DFT results

We ran PBEsol on a neutral carbon monovacancy (site 2 of 2) in Si₅C₄Ge (Cm) (30-atom cell) and found that its mean density of states in a window of roughly ±0.4 eV centred on EF is 0.118 states/eV per atom.
We ran LDA on a neutral interstitial hydrogen atom in BaNbO₃ (P6₃/mmc) (30-atom cell) and found that its mean density of states in a window of roughly ±0.4 eV centred on EF is 0.217 states/eV per atom.
When a neutral Li vacancy in LiTi2O4 (I41/amd) (28-atom cell) is calculated with PBEsol, the mean density of states in a window of roughly ±0.4 eV centred on EF is 0.287 states/eV per atom.
When famatinite-type Cu₃SbSe₄ is calculated with SCAN, the mean density of states in a window of roughly ±0.4 eV centred on EF is 0.405 states/eV per atom.
We ran PBEsol on a neutral carbon monovacancy in Hf₂ZrCN₂ (I4/mmm) (30-atom cell) and found that its mean density of states in a window of roughly ±0.4 eV centred on EF is 0.296 states/eV per atom.
We ran optB88-vdW on pyrite-type nickel disulfide and found that its mean density of states in a window of roughly ±0.4 eV centred on EF is 0.759 states/eV per atom.
When a neutral niobium monovacancy (site 1 of 2) in Ti₄Nb₃Al₉ (P4/mmm) (32-atom cell) is calculated with r²SCAN (remark: doubtful: the average over energy may be far from the value at the Fermi level itself, and can even change the other way), the mean density of states in a window of roughly ±0.4 eV centred on EF is 0.596 states/eV per atom.
We ran r²SCAN on Pt6ZnAl (P4/mmm) and found that its mean density of states in a window of roughly ±0.4 eV centred on EF is 0.647 states/eV per atom.
When Mn₂FeCo₃P₃ (Amm2) is calculated with PBE (remark: doubtful: the average over energy may be far from the value at the Fermi level itself, and can even change the other way), the mean density of states in a window of roughly ±0.4 eV centred on EF is 0.607 states/eV per atom and the spin polarisation near the Fermi level is -31.94 %.
When a neutral nickel monovacancy in NiTi₂ (Fm3̄m) (24-atom cell) is calculated with revTPSS, the mean density of states in a window of roughly ±0.4 eV centred on EF is 1.591 states/eV per atom.
When a substitutional antimony impurity at the sulfur site (next to 3 Re) in VReS₄ (P6̄m2) (25% Sb) is calculated with r²SCAN, the mean density of states in a window of roughly ±0.4 eV centred on EF is 0.296 states/eV per atom, the spin polarisation near the Fermi level is -38.08 %, the net spin magnetisation per cell is 0.777 Bohr magnetons and the maximum local spin moment is 0.766 Bohr magnetons.
We ran PBE on Li₄Mg₂PbSn (R3̄m) and found that its mean density of states in a window of roughly ±0.4 eV centred on EF is 0.227 states/eV per atom.
We ran PW91 on HfTiN₂ (Pmmn) and found that its mean density of states in a window of roughly ±0.4 eV centred on EF is 0.355 states/eV per atom.
We ran LDA (VWN) on a substitutional gallium impurity at the nickel site (site 3 of 3) in Fe₃Co₄Ni₅ (Pmmm) (20% Ga) and found that its mean density of states in a window of roughly ±0.4 eV centred on EF is 1.010 states/eV per atom, its spin polarisation near the Fermi level is -44.98 %, its net spin magnetisation per cell is 15.64 Bohr magnetons and its maximum local spin moment is 2.650 Bohr magnetons.
We ran rVV10 on a neutral chromium antisite on the phosphorus site in VCrP₂Se₈ (P1) (36-atom cell) (remark: doubtful: it relaxed to a cell whose proportions differ from the given one's by over 8%) and found that its mean density of states in a window of roughly ±0.4 eV centred on EF is 0.370 states/eV per atom, its spin polarisation near the Fermi level is 72.14 %, its net spin magnetisation per cell is 15.79 Bohr magnetons and its maximum local spin moment is 2.734 Bohr magnetons.
When Co2NiSi6 (P-3m1) is calculated with LDA, the mean density of states in a window of roughly ±0.4 eV centred on EF is 0.220 states/eV per atom.
When NbWAl10 (P312) is calculated with PBE (remark: doubtful: the average over energy may be far from the value at the Fermi level itself, and can even change the other way), the mean density of states in a window of roughly ±0.4 eV centred on EF is 0.295 states/eV per atom.
When CaZnCu4 (Cmmm) is calculated with vdW-DF-cx, the mean density of states in a window of roughly ±0.4 eV centred on EF is 0.410 states/eV per atom.
We ran LDA on In₂GaSb₃ (P3m1) (remark: doubtful) and found that its mean density of states in a window of roughly ±0.4 eV centred on EF is 0.053 states/eV per atom.
When a substitutional phosphorus impurity at the carbon site in Si₃C (P3m1) (25% P) is calculated with PBE, the mean density of states in a window of roughly ±0.4 eV centred on EF is 0.174 states/eV per atom.
We ran PBE on HfZr₅N₆ (C2/m) and found that its mean density of states in a window of roughly ±0.4 eV centred on EF is 0.320 states/eV per atom.
When Nb₂TiMoS₈ (Pm) is calculated with LDA, the mean density of states in a window of roughly ±0.4 eV centred on EF is 0.581 states/eV per atom.
We ran optB88-vdW on a neutral As-on-Zn antisite in ZnSnAs2 (R3m) (28-atom cell) and found that its mean density of states in a window of roughly ±0.4 eV centred on EF is 0.198 states/eV per atom.
When TaNbWCo9 (R3m) is calculated with PBEsol, the mean density of states in a window of roughly ±0.4 eV centred on EF is 0.972 states/eV per atom and the Ta₂WCo₉–Nb₂WCo₉ mixing energy (R3m endmembers as reference) is 0.155 meV atom⁻¹.
We ran WC on HgMnO₃ (Pm3̄m) (remark: doubtful) and found that its mean density of states in a window of roughly ±0.4 eV centred on EF is 0.363 states/eV per atom and its spin polarisation near the Fermi level is 59.97 %.
When B2 nickel monoaluminide is calculated with PBE, the mean density of states in a window of roughly ±0.4 eV centred on EF is 0.433 states/eV per atom.
When Ta₃Ti (Fm3̄m) is calculated with LDA, the mean density of states in a window of roughly ±0.4 eV centred on EF is 1.608 states/eV per atom.
When a neutral germanium monovacancy (site 2 of 3) in Si₂CGe (Cm) (36-atom cell) is calculated with PBE, the mean density of states in a window of roughly ±0.4 eV centred on EF is 0.167 states/eV per atom.
When SnGe₃ (P3m1) is calculated with optB88-vdW, the mean density of states in a window of roughly ±0.4 eV centred on EF is 0.115 states/eV per atom.
When LuNi2B2C (I4/mmm) is calculated with r2SCAN+rVV10 (remark: doubtful), the mean density of states in a window of roughly ±0.4 eV centred on EF is 0.391 states/eV per atom.
When WMoGeSi₃ (P4mm) is calculated with r²SCAN, the mean density of states in a window of roughly ±0.4 eV centred on EF is 0.122 states/eV per atom.
We ran GFN1-xTB (tight binding) on a substitutional phosphorus impurity at the sulfur site in NbWS₂Se₂ (P6̄m2) (1 in 8) and found that its mean density of states in a window of roughly ±0.4 eV centred on EF is 0.655 states/eV per atom.